DFT results

[r2SCAN] Sc₁₂Ni₆Al [Im3̄]: net magnetization = 0.12 μB per atom
[r2SCAN] Ce₃Pa₂PuP₆ [C2/m]: net magnetization = 0.00 μB per atom